## Rb2Te6UY2 (C2/m)
r2SCAN+rVV10 results
nearest neighbours (U–Te): 3.07 Å
nearest neighbours (Y–Te): 3.08 Å
nearest neighbours (Rb–Te): 3.63 Å